DFT results

Q: What does transition-state theory on r²SCAN+rVV10 give for H2 adsorbed on TiN(111), with a full layer of O in the places of the next N, and H on one O in three, carrying the product of O-H* + CoCp2 → O-Co(C5H5)* + CpH (cell footprint 0.93 nm², gas pressure set to 10 Pa) (remark: not checked against measurements; the precursor's own reaction is doubtful)?
A: The log10 of the equilibrium fractional coverage of the molecular (non-dissociated) precursor state at 250 °C, ignoring its reactions is -7.5.

Task: estimate the transition-state theory on rev-vdW-DF2//r²SCAN+rVV10 result for the reaction O-H* + Hf(NMe2)4 → O-Hf(NMe2)3* + HNMe2 (Hf(NMe2)4 = tetrakis(dimethylamido)hafnium) at a full inhibitor layer of benzotriazole (bound by benzotriazole + OH* → C6H4N3* + H2O; 4.2 per nm²) on OH-terminated amorphous HfO$_2$ (6.7 OH nm⁻²) (cell footprint 1.19 nm², gas pressure set to 10 Pa) (remark: not checked against measurements; a higher saddle may lie on the way; a surface atom is drawn up, over an unknown barrier; an unconfirmed saddle; one patch of a glass that a learned potential made; with estimated vibrations).
Answer: log10 of the site-normalized net reaction rate in s⁻¹ at 150 °C, with competing channels neglected -36.1, log10 of the site-normalized net reaction rate in s⁻¹ at 250 °C, with competing channels neglected -30.3 and log10 of the site-normalized net reaction rate in s⁻¹ at 350 °C, with competing channels neglected -26.3

Task: estimate the transition-state theory on r²SCAN+rVV10 result for the reaction O-[C3H9Si]* + AlHMe2 → O-AlHMe* + [C3H9Si]Me (AlHMe2 = hydridodimethylaluminium) at a full inhibitor layer of (dimethylamino)trimethylsilane (bound by SiMe3(NMe2) + H* → SiC3H9* + C2H7N; 2.8 per nm²), less one molecule per cell, on OH-terminated amorphous SiO$_2$ (4.1 OH nm⁻²) (cell footprint 1.45 nm², gas pressure set to 10 Pa) (remark: not checked against measurements; one patch of a glass that a learned potential made; the slab has a lower form; with estimated vibrations).
Answer: log10 of the site-normalized net reaction rate in s⁻¹ at 150 °C, with competing channels neglected -9.5, log10 of the site-normalized net reaction rate in s⁻¹ at 250 °C, with competing channels neglected -8.0 and log10 of the site-normalized net reaction rate in s⁻¹ at 350 °C, with competing channels neglected -7.0

Task: estimate the rev-vdW-DF2//r²SCAN+rVV10 result for MoCl5 adsorbed on a full inhibitor layer of aniline (bound by aniline → C6H6N* + ½ H2; 3.7 per nm²) on clean copper (110) surface (lateral cell area: 1.08 nm²) (remark: not checked against measurements; it binds more strongly between the inhibitors; the adsorbed precursor is ionized, so this holds only at about one per cell).
Answer: adsorption energy for molecular (undissociated) adsorption, negative if favourable -1.17 eV

Task: estimate the transition-state theory on optB88-vdW//r²SCAN+rVV10 result for the reaction N-[C6H12BO2]* + Hf(NMe2)4 → N-Hf(NMe2)3* + [C6H12BO2]NMe2 (Hf(NMe2)4 = tetrakis(dimethylamido)hafnium) at a full inhibitor layer of pinacolborane (bound by HBpin + H* → BC6H12O2* + H2; 1.7 per nm²) on amorphous Si$_3$N$_4$, surface groups: 4.3 NH$_2$/nm² + 4.3 NH/nm² (cell footprint 1.16 nm², gas pressure set to 10 Pa) (remark: not checked against measurements; its edge-sharing tetrahedra may be unusually reactive; one patch of a glass that a learned potential made; the slab has a lower form; with estimated vibrations).
Answer: log10 of the site-normalized net reaction rate in s⁻¹ at 150 °C, with competing channels neglected -20.6, log10 of the site-normalized net reaction rate in s⁻¹ at 250 °C, with competing channels neglected -18.3 and log10 of the site-normalized net reaction rate in s⁻¹ at 350 °C, with competing channels neglected -16.7

Task: estimate the transition-state theory on optB88-vdW//r²SCAN+rVV10 result for the reaction AlMe2(OiPr) → AlC4H10O* + CH3* (AlMe2(OiPr) = isopropoxodimethylaluminium) at a full inhibitor layer of aniline (bound by aniline → C6H6N* + ½ H2; 2.7 per nm²) on clean tungsten (110) surface (cell footprint 1.48 nm², gas pressure set to 10 Pa) (remark: not checked against measurements; an unconfirmed saddle; the inhibitors move aside, over an unknown barrier; the top may be a constrained point on the way into the layer; with estimated vibrations).
Answer: log k (base 10, k in s⁻¹) for the surface reaction from the adsorbed state at 250 °C 0.0

Q: What does rev-vdW-DF2//r²SCAN+rVV10 give for HfCl4 adsorbed on a full inhibitor layer of aniline (bound by aniline → C6H6N* + ½ H2; 3.9 per nm²) on (110) face of molybdenum with a half monolayer of atomic oxygen adsorbed in threefold hollow positions (2×1 periodicity) (lateral cell area: 1.82 nm²) (remark: not checked against measurements)?
A: The adsorption energy for molecular (undissociated) adsorption, negative if favourable is -0.46 eV.

Task: estimate the transition-state theory on r²SCAN+rVV10 result for the reaction O-H* + Ru(EtCp)2 → O-Ru(EtCp)* + EtCpH (Ru(EtCp)2 = bis(ethylcyclopentadienyl)ruthenium) at a full inhibitor layer of bis(dimethylamino)dimethylsilane (bound by SiMe2(NMe2)2 + H* → SiC4H12N* + C2H7N; 2.0 per nm²), less one molecule per cell, on amorphous MoO$_3$ with 4.1 OH/nm² (model of the native oxide on Mo) (cell footprint 1.46 nm², gas pressure set to 10 Pa) (remark: not checked against measurements; from a constrained structure, not a true saddle; one patch of a glass that a learned potential made; the adsorbed precursor is ionized, so this holds only at about one per cell; with estimated vibrations).
Answer: base-10 logarithm of the Arrhenius A factor for reaction from the adsorbed precursor state in s⁻¹ at 250 °C 13.2 and log k (base 10, k in s⁻¹) for the surface reaction from the adsorbed state at 250 °C -5.1

Q: What does transition-state theory on r²SCAN+rVV10 give for the reaction O-H* + Ru(EtCp)2 → O-Ru(EtCp)* + EtCpH (Ru(EtCp)2 = bis(ethylcyclopentadienyl)ruthenium) at a full inhibitor layer of acetylacetone (enol) (bound by Hacac + OH* → C5H7O2* + H2O; 2.5 per nm²) on amorphous RuO$_2$ film on Ru(0001) bearing 3.8 OH/nm² (model of the native oxide on Ru) (cell footprint 1.57 nm², gas pressure set to 10 Pa) (remark: not checked against measurements; one patch of a glass that a learned potential made; with estimated vibrations)?
A: The Arrhenius activation energy of the surface reaction starting from the adsorbed state at 250 °C is 3.64 eV, the base-10 logarithm of the Arrhenius A factor for reaction from the adsorbed precursor state in s⁻¹ at 250 °C is 12.6, the log k (base 10, k in s⁻¹) for the surface reaction from the adsorbed state at 250 °C is -22.4, the log10 of the backward rate constant (s⁻¹) at 250 °C is 8.1 and the log10 of the reaction probability at 250 °C is -28.6.

Q: What does optB88-vdW//r²SCAN+rVV10 give for the reaction MoCl5 → MoCl4* + Cl* at a full inhibitor layer of benzoic acid (bound by PhCOOH + OH* → C7H5O2* + H2O; 4.5 per nm²), less one molecule per cell, on OH-terminated amorphous Al$_2$O$_3$ (7.2 OH nm⁻²) (lateral cell area: 1.11 nm²) (remark: not checked against measurements; from a constrained structure, not a true saddle; one patch of a glass that a learned potential made; the slab has a lower form)?
A: The transition-state energy referenced to the reactants at infinite separation is 0.23 eV, the activation energy from the adsorbed state is 1.19 eV and the transition-state destabilization by the inhibitor (positive if raised), inhibited minus uninhibited surface at their respective best sites is 1.81 eV.

Q: What does r²SCAN+rVV10 give for bis(ethylcyclopentadienyl)ruthenium adsorbed on a full inhibitor layer of acetone (bound by acetone → C3H5O* + ½ H2; 4.4 per nm²), less one molecule per cell, on bare Ru(0001) (1.57 nm² cell) (remark: not checked against measurements)?
A: The adsorption energy for molecular (undissociated) adsorption, negative if favourable is -1.06 eV.

Task: estimate the transition-state theory on optB88-vdW//r²SCAN+rVV10 result for the reaction HfCl4 → HfCl3* + Cl* at a full inhibitor layer of pyridine (bound by pyridine → C5H4N* + ½ H2; 4.2 per nm²), less one molecule per cell, on clean platinum (111) surface (cell footprint 1.67 nm², gas pressure set to 10 Pa) (remark: not checked against measurements; from a constrained structure, not a true saddle; the inhibitors move aside, over an unknown barrier; the product can fall back, so it assumes a further step that takes 1 s; the top may be a constrained point on the way into the layer; with estimated vibrations).
Answer: log10 of the site-normalized net reaction rate in s⁻¹ at 150 °C, with competing channels neglected 0.2, log10 of the site-normalized net reaction rate in s⁻¹ at 250 °C, with competing channels neglected -2.2 and log10 of the site-normalized net reaction rate in s⁻¹ at 350 °C, with competing channels neglected -3.8

Q: What does transition-state theory on rev-vdW-DF2//r²SCAN+rVV10 give for the reaction Ru(dmbd)(CO)3 → RuC9H10O3* (in which the surface's O-H bond parts; Ru(dmbd)(CO)3 = tricarbonyl(2,3-dimethylbutadiene)ruthenium) on hydroxylated wz-ZnO(0001) slab with a bridging OH surface density of 5.6 nm⁻² (cell footprint 1.08 nm², gas pressure set to 10 Pa) (remark: this method missed its lab check on sticking probabilities; a lower, reacted state exists; the polar slab has an unscreened field; the product can fall back, so it assumes a further step that takes 1 s)?
A: The log10 of the site-normalized net reaction rate in s⁻¹ at 150 °C, with competing channels neglected is -6.4, the log10 of the site-normalized net reaction rate in s⁻¹ at 250 °C, with competing channels neglected is -8.4, the log10 of the site-normalized net reaction rate in s⁻¹ at 350 °C, with competing channels neglected is -9.8 and the log10 of the site-normalized net reaction rate in s⁻¹ at 450 °C, with competing channels neglected is -10.8.